formula & symmetry & theory & correction by AFQMC to the cohesive energy [eV per atom] \\
\hline
tetragonal Al$_2$CS & No. 122 & AFQMC on cohesion (against r²SCAN+rVV10) & -0.11 \\
cubic ordered Ba$_{0.75}$Sr$_{0.25}$O & No. 221 & AFQMC on cohesion (against r²SCAN) & -0.07 \\
orthorhombic MgO$_4$S & No. 63 & AFQMC on cohesion (against r²SCAN) & -0.05 \\
monoclinic ordered CuBSe$_{1.5}$S$_{0.5}$ & No. 5 & AFQMC on cohesion (against r²SCAN) & 0.00 \\